Calculated properties

Within r2SCAN+rVV10, sulvanite Cu3NbTe4 [No. 215] is found to have a largest coupling of a longitudinal thickness vibration of 0.2 %, a largest longitudinal piezoelectric strain coefficient of 2.3 pC/N, a largest longitudinal piezoelectric stress coefficient of 0.11 C/m², a largest transverse coefficient e31,f of a clamped film of 0.10 C/m², a largest longitudinal piezoelectric voltage coefficient of 26.2 mV m/N and a largest harvesting figure e31,f²/ε of 0.1 GPa.
zinc-blende calcium monoselenide was studied in r2SCAN+rVV10, where its largest coupling of a longitudinal thickness vibration equals 4.3 %, its largest longitudinal piezoelectric strain coefficient equals 17.31 pC/N, its largest longitudinal piezoelectric stress coefficient equals 0.34 C/m², its largest transverse coefficient e31,f of a clamped film equals 0.38 C/m², its largest longitudinal piezoelectric voltage coefficient equals 281.8 mV m/N and its largest harvesting figure e31,f²/ε equals 2.6 GPa.
orthorhombic Gd3O6Sc [No. 36] was studied in r2SCAN+rVV10, with HSE06's ε∞, where its largest coupling of a longitudinal thickness vibration equals 0.6 %, its largest longitudinal piezoelectric voltage coefficient equals 27.3 mV m/N, its largest harvesting figure e31,f²/ε equals 2.3 GPa and its largest coupling of a shear thickness vibration equals 2.5 %.
monoclinic GaP3O9 (gallium metaphosphate) [No. 9] was studied in r²SCAN, where its largest coupling of a longitudinal thickness vibration equals 0.7 %, its largest longitudinal piezoelectric strain coefficient equals 1.9 pC/N, its largest longitudinal piezoelectric stress coefficient equals 0.19 C/m², its largest transverse coefficient e31,f of a clamped film equals 0.13 C/m², its largest longitudinal piezoelectric voltage coefficient equals 36.7 mV m/N and its largest harvesting figure e31,f²/ε equals 0.3 GPa.
rhombohedral AlB2O6Sb [No. 148] was studied in a symmetry test for piezoelectricity, where its largest coupling of a longitudinal thickness vibration equals 0.0 %, its largest longitudinal piezoelectric strain coefficient equals 0.0 pC/N, its size of the longitudinal piezoelectric coefficient d along c equals 0.0 pC/N, its largest longitudinal piezoelectric stress coefficient equals 0.00 C/m², its largest transverse coefficient e31,f of a clamped film equals 0.00 C/m² and its largest longitudinal piezoelectric voltage coefficient equals 0.0 mV m/N.
Within r2SCAN+rVV10, chalcopyrite silver aluminum ditelluride is found to have a largest coupling of a longitudinal thickness vibration of 0.2 %, a largest longitudinal piezoelectric strain coefficient of 2.2 pC/N, a largest longitudinal piezoelectric stress coefficient of 0.10 C/m², a largest transverse coefficient e31,f of a clamped film of 0.13 C/m², a largest longitudinal piezoelectric voltage coefficient of 26.3 mV m/N and a largest harvesting figure e31,f²/ε of 0.2 GPa.
Within r2SCAN+rVV10, orthorhombic GaO6Y3 [No. 36] is found to have a largest coupling of a longitudinal thickness vibration of 0.3 %, a largest longitudinal piezoelectric strain coefficient of 2.36 pC/N, a largest longitudinal piezoelectric stress coefficient of 0.28 C/m², a largest transverse coefficient e31,f of a clamped film of 0.37 C/m², a largest longitudinal piezoelectric voltage coefficient of 20.0 mV m/N and a largest harvesting figure e31,f²/ε of 1.2 GPa.
monoclinic Ca11Fe2N10 [No. 8] was studied in r2SCAN, with HSE06's ε∞, where its largest coupling of a longitudinal thickness vibration equals 6.5 %, its largest longitudinal piezoelectric voltage coefficient equals 89.0 mV m/N and its largest coupling of a shear thickness vibration equals 4.4 %.
melilite-type CoGe2O7Sr2 was studied in r2SCAN+U, with HSE06's ε∞, where its largest coupling of a longitudinal thickness vibration equals 0.1 %, its largest longitudinal piezoelectric voltage coefficient equals 18.2 mV m/N, its largest harvesting figure e31,f²/ε equals 0.3 GPa and its largest coupling of a shear thickness vibration equals 0.6 %.
Within r2SCAN+rVV10, zinc-blende magnesium monosulfide is found to have a largest coupling of a longitudinal thickness vibration of 2.5 %, a largest longitudinal piezoelectric strain coefficient of 6.0 pC/N, a largest longitudinal piezoelectric stress coefficient of 0.38 C/m², a largest transverse coefficient e31,f of a clamped film of 0.34 C/m², a largest longitudinal piezoelectric voltage coefficient of 102.9 mV m/N and a largest harvesting figure e31,f²/ε of 2.0 GPa.
Within r²SCAN, Li2Ga7 [Cm] is found to have a largest coupling of a longitudinal thickness vibration of 0.3 %, a largest longitudinal piezoelectric strain coefficient of 3.1 pC/N, a largest longitudinal piezoelectric stress coefficient of 0.28 C/m², a largest transverse coefficient e31,f of a clamped film of 0.27 C/m², a largest longitudinal piezoelectric voltage coefficient of 11.8 mV m/N and a largest harvesting figure e31,f²/ε of 0.3 GPa.
Within a symmetry test for piezoelectricity, rutile TiO2 [P42/mnm] is found to have a largest coupling of a longitudinal thickness vibration of 0.0 %, a largest longitudinal piezoelectric strain coefficient of 0.0 pC/N, a size of the longitudinal piezoelectric coefficient d along c of 0.0 pC/N, a largest longitudinal piezoelectric stress coefficient of 0.00 C/m², a largest transverse coefficient e31,f of a clamped film of 0.00 C/m² and a largest longitudinal piezoelectric voltage coefficient of 0.0 mV m/N.
chalcopyrite zinc tin diarsenide [No. 122] was studied in r²SCAN, where its largest coupling of a longitudinal thickness vibration equals 0.1 %, its largest longitudinal piezoelectric strain coefficient equals 1.2 pC/N, its largest longitudinal piezoelectric stress coefficient equals 0.11 C/m², its largest transverse coefficient e31,f of a clamped film equals 0.10 C/m², its largest longitudinal piezoelectric voltage coefficient equals 8.5 mV m/N and its largest harvesting figure e31,f²/ε equals 0.1 GPa.
chalcopyrite ZnSiAs2 [I-42d] was studied in r²SCAN, where its largest coupling of a longitudinal thickness vibration equals 0.1 %, its largest longitudinal piezoelectric strain coefficient equals 0.9 pC/N, its largest longitudinal piezoelectric stress coefficient equals 0.11 C/m², its largest transverse coefficient e31,f of a clamped film equals 0.16 C/m², its largest longitudinal piezoelectric voltage coefficient equals 7.6 mV m/N and its largest harvesting figure e31,f²/ε equals 0.2 GPa.
brownmillerite Sr2In2O5 [Ima2] was studied in r²SCAN, where its largest coupling of a longitudinal thickness vibration equals 3.5 %, its largest longitudinal piezoelectric strain coefficient equals 9.4 pC/N, its largest longitudinal piezoelectric stress coefficient equals 0.94 C/m², its largest transverse coefficient e31,f of a clamped film equals 1.10 C/m², its largest longitudinal piezoelectric voltage coefficient equals 61.6 mV m/N and its largest harvesting figure e31,f²/ε equals 8.5 GPa.
rhombohedral O13Sc2Zr5 [No. 146] was studied in r²SCAN, where its largest coupling of a longitudinal thickness vibration equals 0.6 %, its largest longitudinal piezoelectric strain coefficient equals 2.9 pC/N, its largest longitudinal piezoelectric stress coefficient equals 0.73 C/m², its largest transverse coefficient e31,f of a clamped film equals 0.24 C/m², its largest longitudinal piezoelectric voltage coefficient equals 9.4 mV m/N and its largest harvesting figure e31,f²/ε equals 0.2 GPa.
Within r²SCAN, tetragonal AlCuTe4Zn2 [No. 121] is found to have a largest coupling of a longitudinal thickness vibration of 0.1 %, a largest longitudinal piezoelectric strain coefficient of 1.1 pC/N, a largest longitudinal piezoelectric stress coefficient of 0.07 C/m², a largest transverse coefficient e31,f of a clamped film of 0.07 C/m², a largest longitudinal piezoelectric voltage coefficient of 11.4 mV m/N and a largest harvesting figure e31,f²/ε of 0.0 GPa.
Within r2SCAN+U, with HSE06's ε∞, monoclinic FeMgMo3O14V [No. 4] is found to have a largest coupling of a longitudinal thickness vibration of 0.6 %, a largest longitudinal piezoelectric voltage coefficient of 32.2 mV m/N, a largest harvesting figure e31,f²/ε of 0.5 GPa and a largest coupling of a shear thickness vibration of 0.6 %.
Within r2SCAN+U, with HSE06's ε∞, LaCr3(BO3)4 [R32] is found to have a largest coupling of a longitudinal thickness vibration of 1.8 %, a largest longitudinal piezoelectric voltage coefficient of 66.0 mV m/N, a largest harvesting figure e31,f²/ε of 19.0 GPa and a largest coupling of a shear thickness vibration of 9.0 %.
orthorhombic K2O6Si2Zn [No. 20] was studied in r²SCAN, where its largest coupling of a longitudinal thickness vibration equals 0.7 %, its largest longitudinal piezoelectric strain coefficient equals 3.3 pC/N, its largest longitudinal piezoelectric stress coefficient equals 0.22 C/m², its largest transverse coefficient e31,f of a clamped film equals 0.24 C/m², its largest longitudinal piezoelectric voltage coefficient equals 49.7 mV m/N and its largest harvesting figure e31,f²/ε equals 0.9 GPa.
Within r²SCAN, orthorhombic MgO5Zn4 [No. 36] is found to have a largest coupling of a longitudinal thickness vibration of 9.8 %, a largest longitudinal piezoelectric strain coefficient of 12.8 pC/N, a largest longitudinal piezoelectric stress coefficient of 1.32 C/m², a largest transverse coefficient e31,f of a clamped film of 1.33 C/m², a largest longitudinal piezoelectric voltage coefficient of 124.6 mV m/N and a largest harvesting figure e31,f²/ε of 20.6 GPa.
orthorhombic GaMg2N4P [No. 31] was studied in r²SCAN, where its largest coupling of a longitudinal thickness vibration equals 5.5 %, its largest longitudinal piezoelectric strain coefficient equals 5.5 pC/N, its largest longitudinal piezoelectric stress coefficient equals 1.23 C/m², its largest transverse coefficient e31,f of a clamped film equals 1.15 C/m², its largest longitudinal piezoelectric voltage coefficient equals 60.0 mV m/N and its largest harvesting figure e31,f²/ε equals 15.4 GPa.
Within r²SCAN, MgZrO3 [R3c] is found to have a largest coupling of a longitudinal thickness vibration of 0.8 %, a largest longitudinal piezoelectric strain coefficient of 4.1 pC/N, a largest longitudinal piezoelectric stress coefficient of 0.55 C/m², a largest transverse coefficient e31,f of a clamped film of 1.01 C/m², a largest longitudinal piezoelectric voltage coefficient of 24.5 mV m/N and a largest harvesting figure e31,f²/ε of 6.2 GPa.
Li5Ni5Sn2O12 [C2] was studied in r2SCAN+U, with HSE06's ε∞, where its largest coupling of a longitudinal thickness vibration equals 0.4 %, its largest longitudinal piezoelectric voltage coefficient equals 13.2 mV m/N, its largest harvesting figure e31,f²/ε equals 0.8 GPa and its largest coupling of a shear thickness vibration equals 0.4 %.
BiAl(BO3)2 [R-3] was studied in a symmetry test for piezoelectricity, where its largest coupling of a longitudinal thickness vibration equals 0.0 %, its largest longitudinal piezoelectric strain coefficient equals 0.0 pC/N, its size of the longitudinal piezoelectric coefficient d along c equals 0.0 pC/N, its largest longitudinal piezoelectric stress coefficient equals 0.00 C/m², its largest transverse coefficient e31,f of a clamped film equals 0.00 C/m² and its largest longitudinal piezoelectric voltage coefficient equals 0.0 mV m/N.
rhombohedral AgAlO4Si [No. 161] was studied in r²SCAN, where its largest coupling of a longitudinal thickness vibration equals 2.5 %, its largest longitudinal piezoelectric strain coefficient equals 4.4 pC/N, its largest longitudinal piezoelectric stress coefficient equals 0.34 C/m², its largest transverse coefficient e31,f of a clamped film equals 0.24 C/m², its largest longitudinal piezoelectric voltage coefficient equals 104.4 mV m/N and its largest harvesting figure e31,f²/ε equals 1.6 GPa.
Within r²SCAN, wurtzite AlN [P63mc] is found to have a largest coupling of a longitudinal thickness vibration of 6.8 %, a largest longitudinal piezoelectric strain coefficient of 5.0 pC/N, a largest longitudinal piezoelectric stress coefficient of 1.50 C/m², a largest transverse coefficient e31,f of a clamped film of 1.00 C/m², a largest longitudinal piezoelectric voltage coefficient of 55.5 mV m/N and a largest harvesting figure e31,f²/ε of 11.6 GPa.
rhombohedral GaO4ScZn [No. 160] was studied in r²SCAN, where its largest coupling of a longitudinal thickness vibration equals 0.5 %, its largest longitudinal piezoelectric strain coefficient equals 2.8 pC/N, its largest longitudinal piezoelectric stress coefficient equals 0.46 C/m², its largest transverse coefficient e31,f of a clamped film equals 0.47 C/m², its largest longitudinal piezoelectric voltage coefficient equals 22.8 mV m/N and its largest harvesting figure e31,f²/ε equals 1.8 GPa.
Ca2FeO3Cl [P4/nmm] was studied in a symmetry test for piezoelectricity, where its largest coupling of a longitudinal thickness vibration equals 0.0 %, its largest longitudinal piezoelectric strain coefficient equals 0.0 pC/N, its size of the longitudinal piezoelectric coefficient d along c equals 0.0 pC/N, its largest longitudinal piezoelectric stress coefficient equals 0.00 C/m², its largest transverse coefficient e31,f of a clamped film equals 0.00 C/m² and its largest longitudinal piezoelectric voltage coefficient equals 0.0 mV m/N.
monoclinic CaFeMgNaO12Si4 [No. 5] was studied in r2SCAN+U, with HSE06's ε∞, where its largest coupling of a longitudinal thickness vibration equals 1.0 %, its largest longitudinal piezoelectric voltage coefficient equals 32.9 mV m/N, its largest harvesting figure e31,f²/ε equals 0.9 GPa and its largest coupling of a shear thickness vibration equals 1.8 %.
ScGaO3 [P63cm] was studied in r2SCAN+rVV10, where its largest coupling of a longitudinal thickness vibration equals 0.6 %, its largest longitudinal piezoelectric strain coefficient equals 2.12 pC/N, its largest longitudinal piezoelectric stress coefficient equals 0.52 C/m², its largest transverse coefficient e31,f of a clamped film equals 0.26 C/m², its largest longitudinal piezoelectric voltage coefficient equals 15.8 mV m/N and its largest harvesting figure e31,f²/ε equals 0.5 GPa.
Within r2SCAN, with HSE06's ε∞, orthorhombic GaGd3S6 [No. 36] is found to have a largest coupling of a longitudinal thickness vibration of 0.1 %, a largest longitudinal piezoelectric voltage coefficient of 12.1 mV m/N, a largest harvesting figure e31,f²/ε of 0.4 GPa and a largest coupling of a shear thickness vibration of 0.3 %.